Within r2SCAN, BaSeO<sub>3</sub> [P2<sub>1</sub>/m, no. 11] is found to have a mass per unit volume of 5.02 g/cm³, a ΔE vs. competing phases of -140 meV per atom and a cohesive energy E<sub>c</sub> of 4.68 eV per atom.
LiCaBi [Pnma] was studied in r2SCAN, where its mass per unit volume equals 5.45 g/cm³, its ΔE vs. competing phases equals -80 meV per atom and its cohesive energy E<sub>c</sub> equals 2.95 eV per atom.
Within r2SCAN, GaNi<sub>2</sub>Mg [Fm-3m, no. 225] is found to have a mass per unit volume of 7.01 g/cm³, a cohesive energy E<sub>c</sub> of 3.77 eV per atom and a DOS at the Fermi level of 0.56 per eV per atom.
SnAlBaH [P3m1, no. 156] was studied in r2SCAN+rVV10, where its mass per unit volume equals 4.89 g/cm³, its ΔE vs. competing phases equals -93 meV per atom and its cohesive energy E<sub>c</sub> equals 3.58 eV per atom.
Within r2SCAN, LaAgSi [P-6m2] is found to have a mass per unit volume of 6.39 g/cm³, a ΔE vs. competing phases of 42 meV per atom, a cohesive energy E<sub>c</sub> of 4.40 eV per atom and a DOS at the Fermi level of 0.50 per eV per atom.
Within r2SCAN, LaAlGe [I41md] is found to have a mass per unit volume of 5.61 g/cm³, a ΔE vs. competing phases of -66 meV per atom, a cohesive energy E<sub>c</sub> of 4.61 eV per atom and a DOS at the Fermi level of 0.11 per eV per atom.
Within r2SCAN+rVV10, ScCsS<sub>2</sub> [R-3m, no. 166] is found to have a mass per unit volume of 3.94 g/cm³, a ΔE vs. competing phases of -30 meV per atom and a cohesive energy E<sub>c</sub> of 4.80 eV per atom.
Within r2SCAN, PbCl<sub>2</sub> [Fm-3m, no. 225] is found to have a mass per unit volume of 5.37 g/cm³, a ΔE vs. competing phases of 19 meV per atom and a cohesive energy E<sub>c</sub> of 3.18 eV per atom. In the lab, PbCl2 (Pnma) shows a density of 5.81 g/cm³ and a cohesive energy of 797.8 kJ/mol, or 2.756 eV per atom (298.15 K, atomisation enthalpy at 298 K).